DFT-PBEsol gives LiIn<sub>2</sub>AsS<sub>2</sub> (I-4m2) a hole mass (harmonic mean over directions) of 0.259 m_e and a median energy of the optical transitions of 4.454 eV.
GLLB-SC predicts that CdZn5S6 (R3) has a hole mass (harmonic mean over directions) of 0.499 m_e.
TASK predicts that Re$_2$S$_2$TeSe (P$\bar{4}$m2, no. 115) (2/2 superlattice) has a hole mass (harmonic mean over directions) of 0.421 m_e.
DFT (LDA) gives Cd2SiGeN4 (I-4) (1 + 1 superlattice) a hole mass (harmonic mean over directions) of 1.042 m_e.
PBEsol+D3(BJ) gives CuCNSe (R3m, no. 160) a hole mass (harmonic mean over directions) of 0.568 m_e.
vdW-DF2 predicts that Fe$_3$TiHfAs$_2$ (R3m, no. 160) (1/1 superlattice) has a hole mass (harmonic mean over directions) of 0.466 m_e.
DFT-r2SCAN predicts that SrSbO2Br (P21/m) has a hole mass (harmonic mean over directions) of 1.066 m_e.
AM05 predicts that CaSrGe$_2$O$_6$ (Pmma, no. 51) (2/2 superlattice) has a hole mass (harmonic mean over directions) of 0.912 m_e.
r2SCAN+D3(BJ)-ATM gives CsHTe (P2$_1$/m, no. 11) a hole mass (harmonic mean over directions) of 0.792 m_e.
DFT-r2SCAN predicts that Pd$_2$Lu$_2$Li$_2$SiGe (R3m, no. 160) (1/1 superlattice) has a hole mass (harmonic mean over directions) of 0.210 m_e.
DFT-r2SCAN predicts that Mg$_4$HgCdS$_2$Te$_3$Se (Cm, no. 8) (1/1 superlattice) has a hole mass (harmonic mean over directions) of 0.322 m_e.
DFT-HSE06 predicts that ordered Ba<sub>0.5</sub>Ca<sub>0.5</sub>O<sub>2</sub> (Cmmm) ((1+1) SL) (remark: doubtful: two programs disagree under PBEsol) has a hole mass (harmonic mean over directions) of 2.398 m_e.